compound  system  method  remark  result
reduced-density amorphous InGaZnO4 (ρ = 5.24 g cm⁻³)  Zn atom (with a share of the trapped electrons; neighbours O at 2.03, 2.13 and 2.15 Å; nearest metal Ga at 2.51 Å; 1.64 Å from the defect) at an O vacancy holding one H (charge -1; as H on metal; the missing O was bonded to 1 Ga and 2 Zn; nearest metals Zn at 1.6 Å, Ga at 1.7 Å, Zn at 2.1 Å, Zn at 2.8 Å and Zn at 3.7 Å)  LAK ΔSCF on r²SCAN geometries  not checked against measurements; a learned potential made the glass; it may ionize in a larger cell; metals trap two of the electrons, and in HSE06 such forms are almost never as stable as charge +1; without the cell's charged background, about 0.2 eV higher per unit of positive charge  ΔBE(Zn 2p) relative to the Zn mean in the defect-free film -0.06 eV
amorphous indium gallium zinc oxide with an atomic ratio of In:Ga:Zn = 10:1:1  Zn atom (with a share of the trapped electrons; neighbours O at 1.91 and 1.93 Å; nearest metal In at 2.57 Å; 4.62 Å from the defect) at interstitial H (charge -1; as a hydroxyl; nearest metals In at 2.6 Å, Ga at 2.6 Å, Ga at 2.8 Å, In at 2.8 Å and In at 3.1 Å)  LAK ΔSCF on r²SCAN geometries  not checked against measurements; a learned potential made the glass; it may ionize in a larger cell; metals trap two of the electrons, and in HSE06 such forms are almost never as stable as charge +1; includes a lasting rearrangement of the glass; without the cell's charged background, about 0.2 eV higher per unit of positive charge  ΔBE(Zn 2p) relative to the Zn mean in the defect-free film 0.53 eV
amorphous indium gallium zinc oxide with an atomic ratio of In:Ga:Zn = 1:1:2  Zn atom (neighbours O at 1.96, 1.98, 2.03 and 2.43 Å; H at 1.68 Å; nearest metal Ga at 2.72 Å; 1.68 Å from the defect) at interstitial H (charge -1; as H on metal; nearest metals Zn at 1.7 Å, Ga at 1.7 Å, Zn at 2.9 Å, Zn at 3.0 Å and In at 3.3 Å)  HSE06 ΔSCF on r²SCAN geometries  not checked against measurements; a learned potential made the glass; usually not the lowest form at this charge; includes a lasting rearrangement of the glass; without the cell's charged background, about 0.2 eV higher per unit of positive charge  ΔBE(Zn 2p) relative to the Zn mean in the defect-free film -0.01 eV
amorphous indium gallium zinc oxide with an atomic ratio of In:Ga:Zn = 2:1:3  metal atom (of those within 4 Å) whose 1s level changes most at an O vacancy (charge +2)  HSE06 ΔSCF on r²SCAN geometries  not checked against measurements; a learned potential made the glass; without the cell's charged background, about 0.2 eV higher per unit of positive charge; some sites include a lasting rearrangement of the glass  Zn 2p BE shift vs. the defect-free film's Zn mean (average of 4 Zn sites) 0.76 eV; Zn 2p binding energy minus its mean value in the defect-free film (minimum over 4 Zn sites) 0.15 eV; Zn 2p core-level shift (CLS) from the mean Zn 2p BE of the defect-free film, maximum across the 4 sites that are Zn 1.24 eV
amorphous indium gallium zinc oxide with an atomic ratio of In:Ga:Zn = 3:1:2  Zn atom (with a share of the trapped electrons; neighbours O at 1.98, 1.99 and 2.04 Å; nearest metal Ga at 2.42 Å; 2.37 Å from the defect) at interstitial H (charge -1; as a hydroxyl; nearest metals Zn at 2.4 Å, Zn at 2.4 Å, Zn at 2.5 Å, In at 2.8 Å and In at 2.9 Å)  HSE06 ΔSCF on r²SCAN geometries  not checked against measurements; a learned potential made the glass; metals trap two of the electrons, and in HSE06 such forms are almost never as stable as charge +1; without the cell's charged background, about 0.2 eV higher per unit of positive charge  ΔBE(Zn 2p) relative to the Zn mean in the defect-free film -0.21 eV
amorphous In-Ga-Zn oxide (In:Ga:Zn = 1:3:6)  Zn atom (with a share of the trapped electrons; neighbours O at 1.97, 1.98 and 2.02 Å; nearest metal Zn at 2.34 Å; 3.72 Å from the defect) at interstitial H (charge -1; as a hydroxyl; nearest metals Zn at 2.4 Å, Zn at 2.5 Å, Ga at 2.8 Å, Ga at 2.9 Å and Zn at 2.9 Å)  LAK ΔSCF on r²SCAN geometries  not checked against measurements; a learned potential made the glass; it may ionize in a larger cell; metals trap two of the electrons, and in HSE06 such forms are almost never as stable as charge +1; without the cell's charged background, about 0.2 eV higher per unit of positive charge  ΔBE(Zn 2p) relative to the Zn mean in the defect-free film -1.17 eV
amorphous indium zinc oxide with an atomic In:Zn ratio of 1:3  Zn atom (with a share of the trapped electrons; neighbours O at 1.92, 1.99 and 2.13 Å; nearest metal Zn at 2.39 Å; 1.83 Å from the defect) at an O vacancy holding one H (charge -1; as H on metal; the missing O was bonded to 1 In and 3 Zn; nearest metals Zn at 1.5 Å, Zn at 1.7 Å, Zn at 1.8 Å, Zn at 2.6 Å and Zn at 2.9 Å)  LAK ΔSCF on r²SCAN geometries  not checked against measurements; a learned potential made the glass; metals trap two of the electrons, and in HSE06 such forms are almost never as stable as charge +1; without the cell's charged background, about 0.2 eV higher per unit of positive charge  ΔBE(Zn 2p) relative to the Zn mean in the defect-free film 0.29 eV
amorphous indium gallium zinc oxide with an atomic ratio of In:Ga:Zn = 4:2:3  Zn atom (neighbours O at 1.88, 2.00, 2.03 and 2.03 Å; nearest metal Zn at 2.74 Å), pristine, quenched model 2  LAK ΔSCF on r²SCAN geometries  not checked against measurements; a learned potential made the glass  ΔBE(Zn 2p) relative to the Zn mean in the defect-free film 0.24 eV
amorphous In-Ga-Zn oxide (In:Ga:Zn = 2:1:1)  Zn atom (neighbours O at 1.89, 1.95, 1.97 and 2.02 Å; nearest metal In at 2.99 Å), defect-free, quenched sample 5  HSE06 ΔSCF on r²SCAN geometries  not checked against measurements; a learned potential made the glass  ΔBE(Zn 2p) relative to the Zn mean in the defect-free film 0.15 eV
a-Al2O3 on a-InGaZn4O7  Zn atom (bonded to 3 O at 1.86 to 1.94 Å; 3.4 Å from the defect's centre; 1.8 Å into the amorphous InGaZn4O7 from the interface) at an O vacancy with 2 N in place of 2 O beside it (charge +2; 1.2 Å into the amorphous Al2O3 from the interface) in a stack  HSE06 ΔSCF  atoms' shifts narrowly missed their lab check; one small model of the interface; includes a wider rearrangement of the stack  change in the same atom's Zn 2p binding energy on introducing the defect 0.54 eV
a-SiO2 on a-InGaZnO4  Zn atom (bonded to 4 O at 1.96 to 2.08 Å; 4.4 Å from the defect's centre; 4.1 Å into the amorphous InGaZnO4 from the interface) at a Ga vacancy with added H (charge +1; spin moment 1 μB; 2.8 Å into the amorphous InGaZnO4 from the interface) in a stack  HSE06 ΔSCF  atoms' shifts narrowly missed their lab check; one small model of the interface; the mean of any spin-split line; includes a wider rearrangement of the stack  zinc 2p binding energy minus its average over the interior of the amorphous InGaZnO4 lacking the defect 0.65 eV
amorphous In-Ga-Zn oxide (In:Ga:Zn = 1:1:4)  Zn atom (with a share of the trapped electrons; neighbours O at 1.89, 2.02 and 2.06 Å; nearest metal Ga at 2.35 Å; 2.35 Å from the defect) at interstitial H (charge -1; as a hydroxyl; nearest metals Zn at 2.3 Å, In at 2.6 Å, Ga at 2.7 Å, In at 2.8 Å and Ga at 2.8 Å)  LAK ΔSCF on r²SCAN geometries  not checked against measurements; a learned potential made the glass; it may ionize in a larger cell; metals trap two of the electrons, and in HSE06 such forms are almost never as stable as charge +1; without the cell's charged background, about 0.2 eV higher per unit of positive charge  ΔBE(Zn 2p) relative to the Zn mean in the defect-free film -0.17 eV
amorphous indium zinc oxide with an atomic In:Zn ratio of 2:1  Zn atom (neighbours O at 1.92, 2.05, 2.08, 2.10 and 2.11 Å; nearest metal Zn at 2.97 Å), pristine, quenched model 1  LAK ΔSCF on r²SCAN geometries  not checked against measurements; a learned potential made the glass  ΔBE(Zn 2p) relative to the Zn mean in the defect-free film -0.55 eV
amorphous HfO2 on amorphous InGaZnO4  Zn atom (bonded to 3 O at 1.84 to 2.00 Å; 0.5 Å into the amorphous InGaZnO4 from the interface) in a stack  r²SCAN ΔSCF on HSE06 geometries  atoms' shifts narrowly missed their lab check; one small model of the interface  Zn 2p BE shift (reference: mean peak position inside the amorphous InGaZnO4 film) -0.39 eV
amorphous indium gallium zinc oxide with an atomic ratio of In:Ga:Zn = 5:1:3  Zn atom (neighbours O at 1.92, 1.99, 2.07 and 2.21 Å; H at 1.68 Å; nearest metal Zn at 2.77 Å; 1.68 Å from the defect) at interstitial H (charge -1; as H on metal; nearest metals Zn at 1.7 Å, In at 1.7 Å, Zn at 2.5 Å, In at 3.1 Å and In at 3.3 Å)  HSE06 ΔSCF on r²SCAN geometries  not checked against measurements; a learned potential made the glass; usually not the lowest form at this charge; without the cell's charged background, about 0.2 eV higher per unit of positive charge  ΔBE(Zn 2p) relative to the Zn mean in the defect-free film -0.31 eV
amorphous In-Ga-Zn oxide (In:Ga:Zn = 2:3:1)  Zn atom (neighbours O at 1.93, 1.96, 1.99 and 2.05 Å; nearest metal Ga at 2.98 Å), defect-free, quenched sample 2  LAK ΔSCF on r²SCAN geometries  not checked against measurements; a learned potential made the glass  ΔBE(Zn 2p) relative to the Zn mean in the defect-free film 0.12 eV
amorphous gallium zinc oxide with an atomic Ga:Zn ratio of 1:5  Zn atom (with a share of the trapped electrons; neighbours O at 1.94 and 2.00 Å; nearest metal Zn at 2.43 Å; 2.22 Å from the defect) at an O vacancy holding one H (charge -1; as H on metal; the missing O was bonded to 4 Zn; nearest metals Zn at 1.7 Å, Zn at 2.1 Å, Zn at 2.2 Å, Zn at 2.7 Å and Ga at 3.1 Å)  HSE06 ΔSCF on r²SCAN geometries  not checked against measurements; a learned potential made the glass; it may ionize in a larger cell; metals trap two of the electrons, and in HSE06 such forms are almost never as stable as charge +1; without the cell's charged background, about 0.2 eV higher per unit of positive charge  ΔBE(Zn 2p) relative to the Zn mean in the defect-free film -0.70 eV
amorphous In-Zn oxide (In:Zn = 5:1)  Zn atom (neighbours O at 1.97, 1.97 and 2.03 Å; H at 1.65 Å; nearest metal In at 2.93 Å; 1.65 Å from the defect) at interstitial H (charge -1; as H on metal; nearest metals Zn at 1.6 Å, In at 1.9 Å, In at 2.9 Å, Zn at 3.1 Å and In at 3.5 Å)  HSE06 ΔSCF on r²SCAN geometries  not checked against measurements; a learned potential made the glass; usually not the lowest form at this charge; without the cell's charged background, about 0.2 eV higher per unit of positive charge  ΔBE(Zn 2p) relative to the Zn mean in the defect-free film 0.06 eV
a-HfO2 on a-In3GaZn2O8  Zn atom (bonded to 3 O at 1.87 to 2.06 Å and 1 N at 1.94 Å; bonded to the added N; 1.3 Å into the amorphous In3GaZn2O8 from the interface) at N on O's site with added H (charge +2; 1.6 Å into the amorphous In3GaZn2O8 from the interface) in a stack  r²SCAN ΔSCF on HSE06 geometries  atoms' shifts narrowly missed their lab check; one small model of the interface; includes a wider rearrangement of the stack; a lower structure may be missing  zinc 2p binding energy minus its average over the interior of the amorphous In3GaZn2O8 lacking the defect -0.16 eV